First-principles data

Formula; Symmetry; System; Method; Remark; Result; lab value
chalcopyrite CuAlTe2; -; -2.25% axial strain in the [001] direction; HSE06; -; "a 6.124 Å; lattice parameter c 11.74 Å; density 5.217 g cm⁻³; average nearest-neighbor distance 2.609 Å; minimum first-shell distance around Cu 2.604 Å; longest Cu–neighbour distance in the first coordination sphere 2.604 Å"; "unstrained CuAlTe2 (I-42d): a = 5.93 Å; unstrained CuAlTe2 (chalcopyrite, I-42d): density = 5.5 g/cm³"
FeNi7; P-6m2; -; PBEsol; -; "average DOS within approximately ±0.2 eV of the Fermi level 1.414 states/eV per atom; near-E_F spin polarization -76.20 %; largest atomic spin magnetic moment 2.768 Bohr magnetons; magnetocrystalline anisotropy K per atom (K > 0 for an easy axis) 0.000 meV/atom; E_MCA/V (easy axis positive) -0.002 MJ/m³; orbital moment m_orb of the most strongly magnetic element 0.050 Bohr magnetons"; -
Cu4Ga2N; I41/amd; -; PET-MAD-S 1.6 (machine-learned potential); doubtful: it relaxed to a cell whose proportions differ from the given one's by over 8%; heat of formation 0.2 eV/atom; -
Ba2Ge2AsP3; C2; -0.8% axial strain in the [001] direction; PBEsol; -; average volume per atom 26 A^3/atom; -
Rb2CuCrCl6; P-3m1; ↑↑↓ spin order; LDA; -; magnetization M 0.1 μ_B/atom; -
Ca4HgPb2; R-3m; -; N12; -; average volume per atom 32 A^3/atom; -
SnSiNi6Ge4; P6/mmm; -; MACE-MPA-0 (machine-learned potential); -; bulk modulus 135 GPa; -
BeCdHg4Zn2Te8; Cm; -; PBEsol; -; average volume per atom 31 A^3/atom; -
Sr4ZnCdSi4O2S12; P-4; -; r2SCAN; doubtful; hole effective mass (harmonic mean over directions) 1.322 m_e; -
C2H9N4O4As; Cc; cell parameters taken from C2H9N4O4P; r2SCAN+D3(BJ); doubtful; electron band mass 3.50 m_e; -
SiH4; C2/c; -; HSE06+D3; -; "density 0.788 g cm⁻³; average nearest-neighbor distance 1.482 Å; ∠(a, c) of the conventional cell 118.6 degrees"; -
ScGaN2; P3m1; at 6 GPa; GLLB-SC; -; hole effective mass (harmonic mean over directions) 2.228 m_e; -
CuHgAlTe3; Cm; -; PBEsol+U; -; electron band mass 0.06 m_e; -
BaCuPO4; I-4; -; HSE06; doubtful: it relaxed to a cell whose proportions differ from the given one's by over 8%; calculated bandgap energy 3.2 eV; -
Hf2Si; I4/mcm; -1.5% axial strain in the [100] direction; SCAN; -; average DOS within approximately ±0.2 eV of the Fermi level 0.390 states/eV per atom; -
YSe2; C2/m; cell parameters taken from ScSe2; r2SCAN; -; "average nearest-neighbor distance 2.650 Å; average Y-site bond length (6 nearest neighbors) 2.825 Å"; -